Ba$_{4}$Ag$_{5}$Au$_{2}$ (P2/m)
functional: r2SCAN
volume per atom: 30.6 Å³/atom

Ti$_{6}$GeN (R$\bar{3}$m)
functional: r2SCAN
Im ε$_{inter}$ at ħω = 3 eV: 13
Im ε$_{inter}$ at ħω = 5 eV: 7.9

AgGaCr$_{2}$O$_{8}$ (P$\bar{3}$)
functional: r2SCAN
average electron effective mass: 3.70 mₑ

Ti$_{4}$Co$_{3}$ (R$\bar{3}$)
functional: r2SCAN
magnetic polarization J: 0.10 T
spin polarization at E$_{F}$: 72 %